Simulation summary

wurtzite BeTe by PBEsol, with HSE06's band energies -> acoustic scattering fraction of the p-type resistivity ρ_ac/ρ (nearest 5%) 20 %, τ_m (holes) 170 fs, c-axis hole mobility (tetragonal, trigonal or hexagonal crystal) 380 cm2/V·s, mobility of holes along the most favourable axis, computed using full matrix elements 950 cm2/V·s, thermopower magnitude at a hole density of 10¹⁸ cm⁻³ from the same model 320 μV K⁻¹, hole density-of-states effective mass (HSE06 bands) 0.38 m_e
orthorhombic CdTeO3 (Pbca, #61) by hybrid DFT (HSE06) -> calculated direct band gap 4.79 eV
YZr2N3 (I4/mmm) by r²SCAN with the coupling to phonons -> linear specific heat coefficient γ_el (r2SCAN, incl. any SOC correction) 6.01 mJ/(mol K²)
(100) tetragonal Mg3Pd6Sn surface (P4/mmm, #123) by DFT-PBEsol -> γ_surf 1.43 J/m^2
NiTiO3 (R3c) by r²SCAN, with HSE06's ε∞ -> static relative permittivity 22.3; vs measured: NiTiO3 (R-3): static permittivity 18 (ceramic)
Li2VO3 (C2/m) by r²SCAN+U, Reuss's bound at 300 K -> bulk modulus at room temperature (Reuss average, r2SCAN+U) 103.4 GPa
tetragonal ZnAs2 (P41212, #92), temperature: 300 by derived from AMSET without the carriers' screening of phonons (r²SCAN's bands fitted to HSE06's, with spin-orbit coupling), and from the phonons' Boltzmann equation (r²SCAN+rVV10) -> dimensionless figure of merit at 600 K, optimised over electron concentration, with the phonon thermal conductivity scaled from 300 K 0.59
TiRu2O6 (P21212), double counting: following, bands: r2scan, kelvin: 600 by r²SCAN+DMFT at 600 K, paramagnetic, with an assumed rate for phonons (remark: with mostly assumed scattering) -> ρ(T = 600 K) calculated within DMFT 271 uOhm cm
monoclinic RhTe2 (C2/m, #12) by DFT (r2SCAN) -> width of the hyperbolic energy window 0.04 eV, chroma in the L*a*b* color space 2, L* value 78, a* value 0.00, b* value -2, lowest plasma energy E_p over electric-field directions 1.09 eV
Y6N5 (C2/m) by DFT (r2SCAN) -> ΔH_f -1.77 eV per atom
(1-10) triclinic CuSeF surface (P-1, #2) by DFT (r2SCAN) -> γ_surf 0.27 J/m^2
Ba6HfO8 (Fm-3m) by hybrid DFT (HSE06) -> calculated direct band gap 3.81 eV
tetragonal HgAl2SiSb4 (I-42m, #121) by DFT (r2SCAN) -> K_0 54 GPa
rhombohedral InGaTeSe (R3m, #160), temperature: 300 by r²SCAN+rVV10 -> κ_L along the highest-κ direction at room temperature (r2SCAN, BTE) 11.60 W m-1 K-1, mean κ_lat at room temperature with no phonon–isotope scattering (r2SCAN phonon BTE) 8.39 W m-1 K-1, τ_4ph⁻¹/τ_tot⁻¹ for heat-carrying modes (r2SCAN-BTE, T = 300 K) 13.2 %, MFP below which phonons contribute 50% of κ_lat at room temperature (r²SCAN, BTE) 98.4 nm, lattice contribution to the thermal conductivity along a at room temperature (Boltzmann transport, r2SCAN functional) 11.60 W m-1 K-1, lattice thermal conductivity along the b axis at room temperature (BTE, r2SCAN) 11.60 W m-1 K-1
rhombohedral Sc2PtB3C3Bi (R3, #146) by DFT (r2SCAN) -> net magnetization 0.00 μ_B/atom
rhombohedral SrAlGeO3(BO3) (R-3, #148) by hybrid DFT (HSE06) -> lattice contribution to the thermal conductivity at room temperature, maximum over all directions (Boltzmann transport, HSE06) 11.47 W m-1 K-1